With r2SCAN, we obtain for tetragonal Fe5Zn intermetallic (P4/mmm) a DOS near EF (about ±0.2 eV) of 0.513 states/eV per atom, a DOS spin polarization near EF of -41.91 % and a largest local spin magnetic moment μ_spin of 2.733 μ_B.
Calculations on tetragonal titanium cobalt germanide (TiCo4Ge3) (I4/mmm) (-1.2% (001) biaxial strain) with PBEsol yield a perpendicular strain ε⊥ along the (001) normal of 2.298 %.
Calculations on monoclinic gallium hafnium oxide (Ga2Hf2O7) (C2/m) with PBEsol yield a formation energy from the elements of -2.59 eV per atom.
Calculations on tetragonal TaMnCo2 intermetallic (P4/mmm) (++− spin pattern) with LDA yield a magnetization M of 0.19 Bohr magnetons per atom.
With AM05, we obtain for cubic yttrium titanium oxide (Y3TiO) (Pm-3m) (with the lattice vectors of Y3ZrO) a magnetization M of 0.27 Bohr magnetons per atom.
Calculations on rhombohedral Fe3Ni5 intermetallic (R-3m) (-0.8% (0001) biaxial strain) with PBEsol yield a DOS near EF (about ±0.2 eV) of 0.886 states/eV per atom, a DOS spin polarization near EF of -43.16 %, a largest local spin magnetic moment μ_spin of 2.438 μ_B, a strain energy of 2.056 meV per atom and an avg. in-plane stress (+ = tension) of -3.697 GPa.
With PET-OMat-S (machine-learned potential), we obtain for hexagonal La3NiGa5 intermetallic (P-62m) a Hill shear modulus of 25.93 GPa, a polycrystalline Young's modulus (Hill) of 68.24 GPa, a stiffness matrix element C11 of 76.94 GPa, a stiffness matrix element C12 of 47.69 GPa, a stiffness matrix element C13 of 52.95 GPa and a stiffness matrix element C33 of 103.0 GPa.
With MS-B86bl, we obtain for rhombohedral La2Zn17 intermetallic (R-3m) a DOS near EF (about ±0.4 eV) of 0.256 states/eV per atom.